Computed values

Formula, Symmetry, Case, Method, Ionization potential [eV]
BaSbF5, No. 57, "(011) face, F termination above F, F, F and SbF, from the bulk band edges", HSE06, 7.5